First-principles data

Task: estimate the r²SCAN+rVV10 result for free-standing monolayer h-BN with a four-atom hole (one N and its three neighbours) whose 6 rim atoms each carry one H, plus one adsorbed Fe atom (adsorption site, 74-atom periodic sheet).
Answer: E_HOMO vs. vacuum level on the side with the atom -3.81 eV and bottom empty electronic level, measured from the vacuum level on the side where the atom sits -2.43 eV

Task: estimate the r²SCAN+rVV10 result for Sn/InSe monolayer with one upper-face Se monovacancy (one Sn atom, no substrate) (landing site when arriving from above, periodic 63-atom sheet).
Answer: E_HOMO vs. vacuum level on the side with the atom -5.73 eV and bottom empty electronic level, measured from the vacuum level on the side where the atom sits -4.91 eV

Task: estimate the r²SCAN+rVV10 result for single Pd atom on freestanding 1H-WSe2 monolayer with two adjacent Se vacancies in the top Se layer (landing site when arriving from above, periodic 79-atom sheet).
Answer: E_HOMO vs. vacuum level on the side with the atom -5.27 eV and bottom empty electronic level, measured from the vacuum level on the side where the atom sits -4.06 eV

Task: estimate the HSE06+rVV10 on r²SCAN+rVV10 geometries result for single Bi atom on freestanding pristine monolayer 1T-ZrS2 (adsorption site, 48-atom periodic sheet) (remark: the spin state depends on the k-mesh).
Answer: E_HOMO vs. vacuum level on the side with the atom -4.80 eV and bottom empty electronic level, measured from the vacuum level on the side where the atom sits -4.53 eV

Task: estimate the r²SCAN+rVV10 result for a lone palladium (Pd) atom on free-standing pristine monolayer 1H-MoS2, lattice stretched 2% in both in-plane directions (adsorption site, 81-atom periodic sheet).
Answer: E_HOMO vs. vacuum level on the side with the atom -5.73 eV and bottom empty electronic level, measured from the vacuum level on the side where the atom sits -4.54 eV

Task: estimate the HSE06+rVV10 on r²SCAN+rVV10 geometries result for one Au atom on free-standing monolayer 1H-MoS2 with O in place of one S of the upper face (where it lands from above, in a periodic sheet of 81 atoms).
Answer: E_HOMO vs. vacuum level on the side with the atom -5.32 eV and bottom empty electronic level, measured from the vacuum level on the side where the atom sits -4.46 eV

Task: estimate the HSE06+rVV10 on r²SCAN+rVV10 geometries result for one Mo atom adsorbed on a freestanding 1H-MoS2 monolayer bearing one upper-surface V_S, at 4% biaxial tension (landing site when arriving from above, periodic 80-atom sheet).
Answer: E_HOMO vs. vacuum level on the side with the atom -5.97 eV and bottom empty electronic level, measured from the vacuum level on the side where the atom sits -4.87 eV

Task: estimate the r²SCAN+rVV10 result for Ni adatom on free-standing 1H-MoS2 monolayer with a MoS_3 vacancy cut from the upper face, one Mo removed with three of its S neighbours (landing site when arriving from above, periodic 77-atom sheet).
Answer: E_HOMO vs. vacuum level on the side with the atom -5.76 eV and bottom empty electronic level, measured from the vacuum level on the side where the atom sits -5.36 eV